Calculated properties

MnCo7As24 (No. 148) by r²SCAN => ΔE_f -0.26 eV per atom
Cs2RbAl2AsSe3 (No. 19) by r²SCAN+rVV10 => ΔE_f -1.20 eV per atom
Zn4Ga6O12S (No. 217) by r²SCAN => ΔE_f -1.85 eV per atom
15R-zinc(II) sulfide (No. 160) by r²SCAN => ΔE_f -0.98 eV per atom; vs experimental value: ZnS (sphalerite, F-43m): formation enthalpy = -206 kJ/mol (298 K)
HfPt2Zn (Fm-3m) by r²SCAN => ΔE_f -0.92 eV per atom
Lu16Ti15TeO56 (No. 166) by r²SCAN => ΔE_f -3.50 eV per atom
Mg7Mo8O30(O2) (C2) by r²SCAN+U => ΔE_f -2.26 eV per atom
Ti5B6 (No. 65) by GGA-PBEsol => ΔE_f -0.95 eV per atom
Ru15RhSi16H (No. 107), spin-paired calculation by r²SCAN => ΔE_f -0.56 eV per atom
ThB2O5 (No. 14) by HSE => ΔE_f -3.06 eV per atom
Ba6RuSn2 (No. 225) by r²SCAN+rVV10 => ΔE_f -0.34 eV per atom
Ag8CuMg15Ga7TiS32 (No. 1) by r²SCANh => ΔE_f -1.16 eV per atom
Na2DyReO6 (No. 14) by r²SCAN => ΔE_f -2.41 eV per atom
Sc15N17 (No. 107) by r²SCAN+rVV10 => ΔE_f -1.94 eV per atom
lanthanum metaphosphate (No. 20) by r²SCAN => ΔE_f -2.73 eV per atom
YPt8Cu4 (No. 139) by r²SCAN => ΔE_f -0.37 eV per atom
ThSnTe3 (Pnma) by r²SCAN+rVV10 => ΔE_f -0.91 eV per atom
LuNb3O6 (P-62m) by r²SCAN => ΔE_f -2.97 eV per atom
NiNb3F18 (No. 2) by r²SCAN+rVV10 => ΔE_f -3.09 eV per atom
Pt2ThO4 (No. 88) by r²SCAN => ΔE_f -1.96 eV per atom
Ni4SiTe7 (No. 156) by r²SCAN => ΔE_f -0.17 eV per atom
NiPb3 (Pnma) by r²SCAN => ΔE_f 0.12 eV per atom
Ni2PtTe2 (No. 11) by r²SCAN => ΔE_f -0.15 eV per atom
CsLiB2C14 (Pmma) by r²SCAN => ΔE_f -0.14 eV per atom
Sr2Bi2O5 (No. 11) by HSE => ΔE_f -1.95 eV per atom
CsIr4Al3Sn (P4/nmm) by r²SCAN+rVV10 => ΔE_f -0.72 eV per atom
Na4Ni5Nb2O12 (No. 3) by r²SCAN+U => ΔE_f -1.93 eV per atom
K12Ti11RuS30 (P1) by r²SCANh => ΔE_f -1.51 eV per atom
LuSbSe3 (No. 15) by r²SCAN+rVV10 => ΔE_f -1.17 eV per atom
K2F (No. 194) by r²SCAN => ΔE_f -1.81 eV per atom
Os4ZnAl6Si (P21) by r²SCAN => ΔE_f -0.53 eV per atom
UO2(ClO4)2 (No. 2) by r²SCAN+rVV10 => ΔE_f -0.94 eV per atom